Simulation summary

With PBEsol on HSE06 geometries, we obtain for a Ga dangling bond (backed by three N) (charge +1; 1.1 Å into the Al0.25Ga0.75N from the interface at the metal face (0001) of Al0.25Ga0.75N; nearest its centre are Ga at 0.0 Å, N at 1.9 Å and N at 1.9 Å) in a stack of Si3N4 on the polar faces of Al0.25Ga0.75N (remark: atoms' shifts narrowly missed their lab check; one small model of the interface) a Ga 2p ΔBE due to the defect (initial state, single atom, r = 0.0 Å from the defect centre) of 1.22 eV, a defect-induced ΔE_B(N 1s) (initial state, one atom 1.9 Å from the defect center, 3rd highest of 3 distinct values there) of 0.69 eV, a defect-induced N 1s XPS binding energy shift in the initial-state approximation for an atom located 1.9 Å from the center of the defect, ranked 2nd of the 3 types there in descending order of value of 0.76 eV, an initial-state contribution to the defect-induced N 1s binding-energy shift ΔE_B of an individual atom 1.9 Å from the defect center (algebraically largest of 3 distinct shifts at that distance) of 0.87 eV, a N 1s ΔBE due to the defect (initial state, single atom, r = 2.6 Å from the defect centre) of 0.64 eV and an Al 2p ΔBE due to the defect (initial state, single atom, r = 2.8 Å from the defect centre) of 0.46 eV.